Computed values

Crystal, Space group, System, Theory, Remark, Valence band maximum below the vacuum level [eV]
scheelite-type CaMoO4, I41/a, "(101) surface, 14.2 Å film", DFT-PBEsol, -, 6.19
Mg2PbS3, P-3m1, "(11-20) surface, 5.7 Å film", WC, -, 4.52
Cu2HgGeS3Te, "Cm, no. 8", "(010) slab, 4.0-Å-thick slab", r2SCAN+SOC, -, 5.77
InGa4N2As3, R3m, "(11-20) surface, 3.7 Å film", DFT (r2SCAN), -, 5.67
Sr2CrN3, P-1, "(001) surface, 18.1 Å film", TASK, -, 2.72
K2Na2HgAs2, "R-3m, no. 166", "(11-20) slab, 13.3-Å-thick slab", HISS, -, 3.56
Rb2PdF3Br, Amm2, "(110) surface, 7.2 Å film", DFT (r2SCAN), "doubtful: the cells may differ in a second way, such as a distortion that only some of them made, so their differences needn't come from the stated change", 5.12
TmSeO3Cl, "Pnma, no. 62", "(010) slab, 6.9-Å-thick slab", DFT-PBEsol, -, 6.84